tetragonal Y3Sc2GaN6 (P4/mmm, No. 123)
functional: PET-MAD-S 1.6 (machine-learned potential)
arithmetic mean of the Voigt and Reuss shear moduli: 125.1 GPa
Hill Young's modulus EH: 298.8 GPa
c11: 336.6 GPa
c12: 73.51 GPa
c13: 84.11 GPa
c33: 309.8 GPa

monoclinic Cd2MgSeTe2 (Cm, No. 8)
functional: PET-MAD-S 1.6 (machine-learned potential)
arithmetic mean of the Voigt and Reuss shear moduli: 13.60 GPa
Hill Young's modulus EH: 36.65 GPa
ν (Hill average): 0.348
longitudinal wave velocity of the polycrystalline aggregate: 3.418 km/s
polycrystalline shear wave velocity: 1.651 km/s
Debye temperature ΘD from the average sound velocity: 173.4 K